Computed values

crystal, space group, theory, density of states within about 0.4 eV of the Fermi energy [states/eV per atom]
Hf3Sb, P1, optB88-vdW, 0.654